H₂O on MeCp-covered Ir(211) (MeCp coverage 1.6 nm⁻²), 1.82 nm² cell by rev-vdW-DF2 => shortest O-Ir distance (adsorbate O, surface Ir) 2.31 angstrom, longest intra-adsorbate O-H bond length 0.99 angstrom